First-principles data

According to DFT-HSE06, the (010) surface of LuBiO4 (space group C2/c) (5.5 Å film) has a surface energy σ of 1.2 J/m².
At the DFT-r2SCAN level, the (110) surface of TiW (space group Cmme) (3.9 Å film) shows a surface energy σ of 2.9 J/m².
At the BEEF-vdW level, the Ti4RhPd (101) surface (space group P4/mmm, no. 123) (11.6-Å-thick slab) (remark: doubtful: it includes the strain energy of another functional's geometry) shows a surface energy σ of 2.1 J/m².
At the BEEF-vdW level, the CaGa4 (100) surface (space group I4/mmm, no. 139) (10.8-Å-thick slab) (remark: doubtful: it includes the strain energy of another functional's geometry) shows a surface energy σ of 0.5 J/m².
At the SevenNet-l3i5 (machine-learned potential) level, the Sc2PtPd (110) surface (space group Fm-3m, no. 225) (9.2-Å-thick slab) shows a surface energy σ of 0.8 J/m².
According to DFT-r2SCAN, the Mg2YAg (110) surface (space group F-43m, no. 216) (9.9-Å-thick slab) has a surface energy σ of 0.9 J/m².
At the DFT-HSE06 level, the TaMo7 (10-10) surface (space group R-3m, no. 166) (5.1-Å-thick slab) (remark: doubtful: it includes the strain energy of another functional's geometry) shows a surface energy σ of 3.3 J/m².
According to r2SCAN+rVV10, the (001) surface of CaMgGe (space group Pnma) (16.6 Å film) has a surface energy σ of 1.0 J/m².
At the DFT-PBEsol level, the Sr2ZnGa2 (010) surface (space group C2/m, no. 12) (9.4-Å-thick slab) shows a surface energy σ of 0.8 J/m².
According to DFT-PBEsol, the SrNiSiN (100) surface (space group P4/nmm, no. 129) (3.7-Å-thick slab) has a surface energy σ of 1.3 J/m².
According to revTPSS, the MgSn4Te5 (11-20) surface (space group R-3m, no. 166) (8.8-Å-thick slab) (remark: doubtful: it includes the strain energy of another functional's geometry) has a surface energy σ of 0.3 J/m².
At the mBEEF level, the (100) surface of Cs2AgAuCl2Br4 (space group I4/mmm) (15.1 Å film) (remark: doubtful: it includes the strain energy of another functional's geometry) shows a surface energy σ of 0.1 J/m².